Calculations on As1 Mo6 Si1 (Pm3̄, no. 200) with PBEsol+DMFT yield a largest lasting magnetic moment of any d shell in the paramagnetic regime of 0.048 μB, a maximum instantaneous local moment of a d shell of 1.745 μB and an effective mass enhancement of 1.098.

With PBEsol+DMFT, we obtain for Co1 Ni4 Pt3 (P4/mmm, no. 123) a largest lasting magnetic moment of any d shell in the paramagnetic regime of 1.518 μB, a maximum instantaneous local moment of a d shell of 1.857 μB and an effective mass enhancement of 2.726.

With PBEsol+DMFT, we obtain for Ir1 Ni1 (P4/mmm, no. 123) a largest lasting magnetic moment of any d shell in the paramagnetic regime of 0.095 μB, a maximum instantaneous local moment of a d shell of 1.070 μB and an effective mass enhancement of 1.189.

Calculations on TiNbCAs (P-6m2) with PBEsol+DMFT yield a largest lasting magnetic moment of any d shell in the paramagnetic regime of 0.073 μB, a maximum instantaneous local moment of a d shell of 1.693 μB and an effective mass enhancement of 1.089.

With PBEsol+DMFT, we obtain for B35 FeGe (+1.5% biaxial strain parallel to (101̄0)) a largest lasting magnetic moment of any d shell in the paramagnetic regime of 1.422 μB, a maximum instantaneous local moment of a d shell of 2.116 μB and an effective mass enhancement of 3.107.

With PBEsol+DMFT, we obtain for Au1 In1 Ti1 (F4̄3m, no. 216) (with the lattice vectors of HfAuIn) a largest lasting magnetic moment of any d shell in the paramagnetic regime of 0.045 μB and a maximum instantaneous local moment of a d shell of 1.677 μB.

With PBEsol+DMFT, we obtain for HfTiSi (Ima2) a largest lasting magnetic moment of any d shell in the paramagnetic regime of 0.108 μB, a maximum instantaneous local moment of a d shell of 1.623 μB and an effective mass enhancement of 1.101.

With PBEsol+DMFT, we obtain for stranskiite (CuZn₂As₂O₈) a largest lasting magnetic moment of any d shell in the paramagnetic regime of 0.860 μB and a maximum instantaneous local moment of a d shell of 0.940 μB.

With PBEsol+DMFT, we obtain for TiPtS2Se2 (P3m1) a largest lasting magnetic moment of any d shell in the paramagnetic regime of 0.064 μB and a maximum instantaneous local moment of a d shell of 1.452 μB.

Calculations on Cr1 Zr4 (R3̄m, no. 166) with PBEsol+DMFT yield a largest lasting magnetic moment of any d shell in the paramagnetic regime of 0.773 μB, a maximum instantaneous local moment of a d shell of 2.144 μB and an effective mass enhancement of 1.242.

Calculations on hexagonal MnPtGa (P6₃/mmc, no. 194) with PBEsol+DMFT yield a largest lasting magnetic moment of any d shell in the paramagnetic regime of 3.729 μB and a maximum instantaneous local moment of a d shell of 3.850 μB.

Calculations on Se1 Ti2 (P6₃/mmc, no. 194) with PBEsol+DMFT yield a largest lasting magnetic moment of any d shell in the paramagnetic regime of 0.144 μB, a maximum instantaneous local moment of a d shell of 1.632 μB and an effective mass enhancement of 1.218.

Calculations on Al3 Ru2 (P3̄m1, no. 164) with PBEsol+DMFT yield a largest lasting magnetic moment of any d shell in the paramagnetic regime of 0.066 μB, a maximum instantaneous local moment of a d shell of 1.383 μB and an effective mass enhancement of 1.126.

With PBEsol+DMFT, we obtain for Fe4Ir (I4/m) (+3% uniaxial strain along [110], other dimensions held) a largest lasting magnetic moment of any d shell in the paramagnetic regime of 2.298 μB and a maximum instantaneous local moment of a d shell of 2.633 μB.

With PBEsol+DMFT, we obtain for Ga3 Ge1 Rh4 (P4/mmm, no. 123) a largest lasting magnetic moment of any d shell in the paramagnetic regime of 0.066 μB, a maximum instantaneous local moment of a d shell of 1.176 μB and an effective mass enhancement of 1.086.

With PBEsol+DMFT, we obtain for Cr2 Ge2 S1 Te3 (R3m, no. 160) a largest lasting magnetic moment of any d shell in the paramagnetic regime of 4.206 μB and a maximum instantaneous local moment of a d shell of 4.307 μB.